{"formula": "CsGe2I5", "sg": "Cmm2, No. 35", "xc": "vdW-DF-cx", "average volume per atom [Å^3/atom]": 39}
{"formula": "CdNa2SiS4", "sg": "I-4, No. 82", "xc": "r2SCAN, for one domain at 0 K", "magnitude of the longitudinal piezoelectric coefficient d_33 along c [pC/N]": 0.0}